Task: estimate the transition-state theory on rev-vdW-DF2//r2SCAN+rVV10 result for the reaction [C2H3O2]* + Mo(C6H6)2 → [C2H3O2]Mo(C6H6)* + C6H6 at a full inhibitor layer of acetic acid (bound by AcOH + NH2* → C2H3O2* + NH3; 4.3 per nm²), less one molecule per cell, on amorphous Si$_{3}$N$_{4}$ with 4.3×10¹⁴ cm⁻² NH$_{2}$ and 4.3×10¹⁴ cm⁻² NH (1.16 nm² surface unit cell, gas-phase pressure of 10 Pa) (remark: not checked against measurements; a structure isn't fully relaxed; from a constrained structure, not a true saddle; its edge-sharing tetrahedra may be unusually reactive; one patch of a glass that a learned potential made; the separated products may be too high; the slab has a lower form; the true top may be higher; with estimated vibrations).
Answer: log10 of the net turnover frequency in s⁻¹ at 150 °C, neglecting competing reactions -1.0, log10 of the net turnover frequency in s⁻¹ at 250 °C, neglecting competing reactions -0.9 and log10 of the net turnover frequency in s⁻¹ at 350 °C, neglecting competing reactions -0.8

Q: What does transition-state theory on rev-vdW-DF2//r2SCAN+rVV10 give for the reaction O-H* + Si2Cl6 → O-Si(SiCl3)Cl2* + HCl at a full inhibitor layer of (dimethylamino)trimethylsilane (bound by SiMe3(NMe2) + H* → SiC3H9* + C2H7N; 0.7 per nm²) on methyl-functionalized amorphous SiO$_{2}$ (model of SiOCH) with 2.8 Si-CH$_{3}$/nm² and 1.4 OH/nm² (1.45 nm² surface unit cell, gas-phase pressure of 10 Pa) (remark: not checked against measurements; one patch of a glass that a learned potential made; the slab may have a lower form; with estimated vibrations)?
A: The log10 of the net turnover frequency in s⁻¹ at 250 °C, neglecting competing reactions is -10.7, the log10 of the net turnover frequency in s⁻¹ at 400 °C, neglecting competing reactions is -8.7 and the log10 of the net turnover frequency in s⁻¹ at 550 °C, neglecting competing reactions is -7.3.